DFT results

formula; symmetry; case; functional; remark; result
In2MgGeO6; R-3; -; PBEsol; -; ΔEf -1.90 eV/atom
PbSi5C6; P31m; -; HSE06; -; "calculated direct band gap 3.475 eV; hole eff. mass (directional harmonic avg.) 0.605 m0"
AlNi2; I4/mmm; -; MS-PBEl; -; volume per atom 11.3 Å³/atom
Tl3YAc2Te6; C2/m; -1% biaxial strain in the (010) plane; HSE06; -; calculated energy band gap 1.55 eV
PtPdFr2O4; Amm2; -; HISS; doubtful; calculated energy band gap 0.54 eV
SnPb2I6; C2/m; -; r²SCAN+rVV10; -; wavenumber of the lowest-lying optical phonon at the Brillouin zone centre (negative if imaginary) 20.32 1/cm
Zn4TeSe3; P-43m; -; Stillinger-Weber (force field); -; "transverse acoustic velocity vT in polycrystalline form 2.479 km/s; Debye temperature ΘD from the average sound velocity 284.7 K"
Zn4Cd2S2TeSe3; C2; -; PBEsol; -; highest zone-center phonon frequency of the computed cell 287.5 1/cm
AgCoV4; P4/mmm; -; PBEsol; without LO-TO splitting; highest optical phonon frequency at Γ 308 1/cm
TaGaO4; F-43m; -; MACE-MPA-0 (machine-learned potential); -; wavenumber of the lowest-lying optical phonon at the Brillouin zone centre (negative if imaginary) 18.33 1/cm
NiIrBa2O6; Fm-3m; -; PBEsol; doubtful; ΔEf -1.70 eV/atom
Ca2ScBiO6; R-3; -; HSE06; -; wavenumber of the lowest-lying optical phonon at the Brillouin zone centre (negative if imaginary) 81.25 1/cm
Pt2TiZrSi2; P-4m2; -0.8% biaxial strain in the (100) plane; PBEsol; -; wavenumber of the lowest-lying optical phonon at the Brillouin zone centre (negative if imaginary) 104.4 1/cm
Lu3InS6; R3; on the lattice of Y3InS6; r2SCAN; without LO-TO splitting; highest optical phonon frequency at Γ 315 1/cm
ZrWS3Se; P3m1; -; optB88-vdW; -; "elastic stiffness coefficient c33 49.07 GPa; elastic stiffness coefficient c44 15.83 GPa; νH 0.210"
V2Cr3; I4/mmm; -1% biaxial strain in the (110) plane; HSE06; -; "DOS within ~0.2 eV of EF 0.495 states/eV per atom; ΔE vs. the undeformed cell 1.888 meV atom⁻¹; ⟨σ∥⟩ (tension positive) -1.994 GPa"